DFT results

| crystal | symmetry | case | method | remark | result |
|---|---|---|---|---|---|
| the reaction SiH3N(C(CH3)(NCH(CH3)2))(CH(CH3)2)* → SiH2N(C(CH3)(NCH(CH3)2))(CH(CH3)2)* + H* on Ni/Si-terminated NiSi(010) (axes b < a < c) | - | - | rev-vdW-DF2 | not checked against measurements; a lower, chelated state may have been missed | energy change of the surface reaction, each species adsorbed on its own -0.75 eV |
| amorphous In-Zn mixed oxide with a molar In-to-Zn ratio of 1:5 | - | mean spectrum of 8 random O atoms, defect-free, melt-quenched sample 4, broadened by 1 eV, energy scale aligned to the experimental peak of ZnO | r2SCAN with half a core hole | not checked against measurements; a learned potential made the glass | oxygen K-edge photoabsorption cross section at peak 1 of 2 0.95 Mb; O K-edge XAS peak cross-section (peak 2 of 2) 0.91 Mb |
| decomposition of surface-bound HCOOH to surface-bound COOH and H on Ir(111) with 7.8 coadsorbed Cl atoms per nm² | - | A = 1.03 nm² | rev-vdW-DF2 | this method missed its lab check on clean surfaces' barriers; the layer rearranges into a higher form than its reference, and a lower one may exist; the search may have missed a lower arrangement of the layer; it binds differently on the clean surface | ΔE_TS relative to the clean surface (gas-phase reference for both) 0.42 eV |
| unsaturated bond on a Si atom bonded to three O atoms, close to the interface of SiO2 on Si0.75Ge0.25(110) strained to match Si | - | 4.3 Å into the amorphous SiO2 from interface 2, total charge 0, reaction: Si-F + H2O → Si-OH + HF | HISS | one path at one site in one model; not checked against measurements | E(initial) w.r.t. isolated passivated site (q = 0) + gas-phase H2O 0.32 eV; ΔE_TS relative to a lone neutral passivated DB and H2O gas 1.71 eV; product-state energy referenced to the isolated neutral passivated defect and gaseous H2O 0.87 eV |
| GaN (gallium nitride) | - | nearest-neighbor S_{N}–Ca_{Ga} pair, charge +1, spin 1/2, about Cs symmetry, nucleus: Ga with 4 N at 1.92 to 1.95 Å, 1.95 Å from the atom with the most spin, mean of 2 alike | HSE06 hybrid DFT | - | ⁶⁹Ga nuclear quadrupole coupling eQV_zz/h 19.7 MHz; EFG asymmetry parameter η 0.47; N↑ − N↓ in the atom's Voronoi cell -0.008 electrons; spin-up minus spin-down s occupation in the atom's PAW sphere -0.006 electrons; atomic p spin population ρ_p (PAW sphere) -0.012 electrons; d-projected spin magnetization within the atom's PAW sphere 0.008 electrons |
| extra O atom at an interstitial site near the amorphous ZrO2/amorphous Al2O3 interface | - | site in a-Al2O3 at 5.1 Å from interface no. 2, bound to 2 O in the +2 state and to 3 Al in the -2 state, Fermi energy at the a-ZrO2 valence band edge, vs. O2 molecules | HISS | one site in one model; the defect moves or rebonds away from this site; not checked against measurements | E_f (q = 0) 1.06 eV; E_f (q = -1) 3.84 eV |
| Si0.5Ge0.5(100)-(2×1):H (one H bonded to each dimer atom) | - | band of the bend of GeH bonded to three Si (2 modes per cell) at the reacting site before the step Si-H* + Hf(NEtMe)4 → Si-Hf(NEtMe)3* + HNEtMe, simulation cell of 1.2 nm² | DFT (PBEsol) | not checked against measurements; one random arrangement of the alloy; rough, from few k-points | sum of the two in-plane components of the infrared intensity per cell 340 km/mol |
| Pt_2 on clean TiC(100) | - | unreacted with the surface | DFT (PBEsol) | the same calculation in r2SCAN+rVV10 missed its lab check | E(heaped or upright) − E(flat-lying) 2.49 eV |
| amorphous Ga-Zn mixed oxide with a molar Ga-to-Zn ratio of 2:1 | - | O atom (bonded to 2 Ga and 1 Zn at 1.83 to 1.99 Å), pristine structure from quench run 6 | r2SCAN meta-GGA | such values missed their lab check; a learned potential made the glass | ¹⁷O quadrupolar coupling constant C_Q 5.91 MHz; EFG asymmetry parameter η 0.06 |
| sixfold-coordinated site on ScF3(100) | - | ligand transfer F* + Si(CH3)4 → CH3* + SiF(CH3)3, which hands CH3 to a top Sc atom (originally bonded to 6 F), cell area 1.62 nm² | r2SCAN+rVV10 | not checked against measurements | adsorption energy before reaction (negative if bound) -0.87 eV; energy of the separated products relative to the separated reactants 1.17 eV; reaction energy from the separated reactants to the adsorbed products, before desorption 0.28 eV; energy of the desorbed gaseous product relative to its adsorbed state 0.89 eV; reaction energy from the separated reactants to the separated products, in the surface's lowest form found 1.01 eV |
| conversion of the ring species cyclo[CH(CH2CH3)CH2CH2CH2CH2]* to cyclo[C(CH2CH3)CH2CH2CH2CH2]* with release of H* onto Al/Ru-terminated RuAl(110) | - | - | rev-vdW-DF2 | - | length of the breaking C-H bond in the transition state 1.63 Å; magnitude of the TS imaginary frequency with the slab atoms held fixed 889 cm-1; net charge on the adsorbate at the saddle point (Bader partitioning) -0.23 e; ZPE difference between transition state and initial state -0.15 eV |
| clean Al0.25Ga0.75N(0001) with N adatoms | - | reaction 2 N (adatoms) → N2(g) (desorption of a group V dimer) at two adatoms in neighbouring hollows (bare N and bare N), not counting the cost of moving one adatom there from the 2×2 pattern, 1.04 nm² cell | r2SCAN+rVV10 | its electronic state is in doubt; one random arrangement of the alloy | ZPVE correction to the activation barrier -0.08 eV |
| clean CoSi2(111) with the surface stacking sequence Si/Co/Si | - | surface Co atom (bonded to 7 Si, and to Cl and Mo of the adsorbate; 0.4 Å below the adsorbate-free surface's top heavy atom) beside reacted MoOCl4 (split into Cl2MoO (on Co and Si), Cl (on Si) and Cl (on Co and Si)), adsorbate coverage of 0.91 per nm² | PBEsol ΔSCF on r2SCAN+rVV10 geometries | its lab check passed, but had no case like this; its calibration, in a metal, may not carry over; other products may be lower | Co 2p3/2 core-level binding energy (CLBE, Fermi-level reference, aligned to one measured peak) 778.50 eV |
| a 4-atom Co cluster on α-cristobalite SiO2(101) with 2.4 OSiMe3 and 2.4 OH per nm² | - | - | r2SCAN+rVV10 | this method missed its lab check; reactions weren't searched for, so a lower one may exist | ΔE (surface-bond-breaking vs lowest-energy intact configuration) -2.19 eV |
| the reaction AlH2Cl* → AlH2* + Cl* on Al-terminated Ni2Al3(10-11) | - | - | r2SCAN+rVV10//rev-vdW-DF2 | the same calculation in rev-vdW-DF2 missed its lab check | E_a from the adsorbed reactant 0.13 eV; energy of the activated complex relative to the reactant in the gas phase -2.35 eV |
| isolated Sb adatom at the A-type step (square microfacet) of Co(0001) | - | - | RPBE | the same calculation in r2SCAN+rVV10 missed its lab check on barriers | migration barrier on the upper terrace, by hopping 0.064 eV; step-edge diffusion barrier (hopping along the step's foot) 0.338 eV; step-descent barrier by hopping, from the upper step edge 0.557 eV; saddle-point energy for hopping down the step relative to the terrace-diffusion saddle point 0.485 eV; step-descent barrier by exchange, from the upper step edge 0.388 eV; ES barrier for descent by exchange, E_saddle(step) − E_saddle(terrace) 0.316 eV |
| argon at the coincidence-lattice interface between the (110) face of Mo and the (001) face of TiN | - | 1 solute per 0.84 nm², 12:10 surface unit cell match, twist angle 26.2°, TiN strain -1.9% and -4.1% | RPBE | the same calculation in r2SCAN missed its lab check; an idealized interface, with no sites tried inside the TiN; the fracture surfaces are metastable | change in Griffith work of interfacial separation per solute atom (Rice-Wang, negative if embrittling), solute on the TiN fracture surface -5.13 eV |
| TiTaN2 | I41/amd | O trapped at a vacancy of Ta, O next to 1 Ti and 2 Ta and 3 N, one Ti atom moved from its own site to a site of Ta, including the vacancy's formation, O taken from H2O with release of H2, removed Ta referred to the pure element | r2SCAN+rVV10 on rescaled r2SCAN geometries | not checked against measurements; the real crystal is probably full of vacancies, unlike this ideal one | solution energy E_sol excluding zero-point energy 1.73 eV; ZPE-corrected solution energy (ZPE from r2SCAN) 1.54 eV |
| otherwise clean AlSb(110) | - | reaction CH3* + H* → CH4(g) (recombinative desorption) at two bonded surface atoms (Al-CH3 and Sb-H), 1.61 nm² cell | r2SCAN+rVV10 | - | ZPVE correction to the activation barrier -0.04 eV; ZPE correction to the reaction energy, with separated products as the final state 0.07 eV |
| near-interface In_Hf in an a-HfO2/a-InGaZn4O7 stack | - | 8-coordinated site (all O) in amorphous HfO2, 2.0 Å away from interface 2 | HISS | one site in one model; includes a wider rearrangement of the stack; involves a charge at which the stack's own anions bond to each other; not converged with the cell's size; the same calculation in HSE06 missed its lab check | ε(+1/0) − E_VBM, a-InGaZn4O7 1.35 eV |
| alpha-Al2O3 | R-3c | La on Al's site next to Zn on Al's site, charge 0, spin 1/2, about C1 symmetry, nucleus: Al with 6 O at 1.80 to 1.98 Å, 1.97 Å from the atom with the most spin | PBEsol on HSE06 geometries | the sign means little, as η is near 1 | ²⁷Al nuclear quadrupole coupling constant (NQCC) 4.15 MHz |
| V at the symmetric [1-100] tilt grain boundary with (11-22) boundary plane in hcp Ru | - | most stable site, solute coverage of 1 atom per 0.95 nm² | r2SCAN meta-GGA | - | distance from the V solute to the nearest Ru atom 2.44 Å; Bader charge on the V solute atom 1.15 e; Voronoi volume of the V solute 13.7 Å^3 |
| the gas-phase silylation BBr3 + SiHCl3 → BBr2SiCl3 + HBr | - | - | ωB97X-D3(BJ) | - | entropy of activation at 298 K and 1 bar (singlet pathway, from separated reactants) -165.4 J/(mol K); change in zero-point energy on going from the free reactants to the singlet transition state -5.6 kJ/mol |
| the aqueous cleavage of the Si-O bond of Si(CH2OH)(OH)2-OSiH3 (a cluster model of a low-k film or a silane's monolayer) by OH⁻ | - | 3 further explicit waters, etchant at 1 mol/L, associative path | r2SCAN-D4/SMD//B3LYP-D4 | this method missed its lab check | G(reactant complex) − G(separated reactants) at 25 °C -25.3 kJ/mol; first transition-state free energy with respect to infinitely separated reactants (silicon–oxygen bond formation and hydrogen transfer, 25 °C) 24.2 kJ/mol; Gibbs energy of the addition intermediate at 25 °C measured from the isolated reactants -3.3 kJ/mol; free energy of the second transition state (Si–O bond breaking) relative to the isolated reactants at 25 °C 16.5 kJ/mol; product-complex free energy at 25 °C, referenced to the free reactants -22.3 kJ/mol |